Simulation summary

Formula	System	Method	Remark	Result
amorphous phase of In-Ga-Zn-O with 1:1:2 cation stoichiometry	12 non-hydroxyl O atoms (those within 4 Å of the defect) at interstitial H (charge +1; as a hydroxyl; nearest metals Ga at 2.3 Å, Zn at 2.4 Å, Ga at 2.7 Å, Zn at 2.9 Å and Ga at 3.6 Å)	DFT-r2SCAN	not checked against measurements; a learned potential made the glass; without the cell's charged background, about 0.2 eV higher per unit of positive charge	average defect-induced change in the initial-state O 1s binding energy of the same atoms 0.00 eV
amorphous In-Ga-Zn oxide (In:Ga:Zn = 3:1:2)	O atom (bonded to 2 In and 2 Zn; 2.81 Å from the defect) at an O vacancy holding two H (charge 0; as two H on metals; the missing O was bonded to 1 In, 1 Ga and 2 Zn; nearest metals Zn at 1.9 Å, Ga at 1.9 Å, Zn at 2.2 Å, In at 2.8 Å and Ga at 3.4 Å)	LAK on r2SCAN geometries	such values missed their lab check; a learned potential made the glass	¹⁷O QCC (C_Q) -1.03 MHz
Ru(0001) with 4.0 Cl/nm² on the terrace	etch step *RuCl + *Cl → RuCl2(g) (the Ru is an adatom, and takes Cl from the terrace), periodic surface cell, 1.01 nm² in area	r2SCAN+rVV10	not checked against measurements; the open-shell product is less sure; the product is barely a minimum	E_des(product) 4.32 eV
isolated neutral Tl–Bi atom pair	lowest-lying state found, unrestricted orbitals	scalar-relativistic r2SCAN	-	⟨S^2⟩ at 1 Å separation 0.00; ⟨S^2⟩ at 1.1 Å separation 0.00; ⟨S^2⟩ at 1.2 Å separation 0.00; ⟨S^2⟩ at 1.3 Å separation 0.00; ⟨S^2⟩ at 1.4 Å separation 0.00; ⟨S^2⟩ at 1.5 Å separation 0.00